Simulation summary

Formula & System & Functional & Remark & Nuclear quadrupole coupling constant C_Q of ²H [MHz] & Quadrupole asymmetry parameter η \\
\hline
a-InGaZnO$_4$ at a low density of 5.53 g/cm³ & H atom (neighbours In at 1.88 Å (which has 4 O), In at 1.92 Å (5 O), In at 2.45 Å (4 O); nearest O at 2.34 and 2.46 Å) at an O vacancy holding two H (charge 0; as two H on metals; the missing O was bonded to 4 In; nearest metals In at 2.1 Å, In at 2.3 Å, In at 2.3 Å, In at 2.5 Å and Zn at 3.5 Å) & r2SCAN & such values missed their lab check, which had only other elements; a learned potential made the glass; the structure isn't a minimum in HSE06 & 0.039 & 0.45 \\